Computed values

Q: What does rev-vdW-DF2 give for the reaction Al(CH3)3* → Al(CH3)2* + CH3* on Ru(0001) precovered with 5.9 CH3 per nm² (1.02 nm² cell) (remark: this method missed its lab check on clean surfaces' barriers; the layer rearranges into a higher form than its reference, and a lower one may exist)?
A: The E$_{a}$ from the adsorbed reactant is 0.32 eV and the transition-state energy referenced to the vapour-phase reactant is -0.82 eV.

Q: What does ωB97M-V//r2SCAN+rVV10 give for bis(cyclopentadienyl)dimethylhafnium adsorbed on a full inhibitor layer of acetylacetone (enol) (bound by Hacac + NH2* → C5H7O2* + NH3; 3.4 per nm²) on non-crystalline Si$_{3}$N$_{4}$ with 4.3 surface NH$_{2}$ and 4.3 surface NH per square nanometer (1.16 nm² cell) (remark: not checked against measurements; one patch of a glass that a learned potential made; the slab has a lower form)?
A: The non-dissociative adsorption energy (negative if bound) is -0.85 eV.

Q: What does transition-state theory on rev-vdW-DF2//r2SCAN+rVV10 give for the reaction O-[C3H9Si]* + MoCl5 → O-MoCl4* + [C3H9Si]Cl at a full inhibitor layer of (dimethylamino)trimethylsilane (bound by SiMe3(NMe2) + H* → SiC3H9* + C2H7N; 3.4 per nm²) on amorphous TiO$_{2}$ film surface with an areal OH density of 4.1/nm² (1.46 nm² cell, gas at 10 Pa) (remark: not checked against measurements; a surface atom is drawn up, over an unknown barrier; an unconfirmed saddle; one patch of a glass that a learned potential made; other bonds change too; with estimated vibrations)?
A: The log10 of the site-normalised net rate (s⁻¹) at 250 °C, parallel reactions not considered is -6.4, the log10 of the site-normalised net rate (s⁻¹) at 400 °C, parallel reactions not considered is -5.3 and the log10 of the site-normalised net rate (s⁻¹) at 550 °C, parallel reactions not considered is -4.5.

Q: What does r2SCAN+rVV10 on rescaled rev-vdW-DF2 geometries give for Ru in place of one Ir atom 2.2 Å below the Ir(111) surface (remark: the same calculation in rev-vdW-DF2 missed its lab check on pure metals)?
A: The E$_{f}$(Ru_Ir) with respect to solid Ru and Ir is -0.32 eV and the solute segregation energy (zero at the corresponding site 4.4 Å deep, negative where this site is more stable) is -0.14 eV.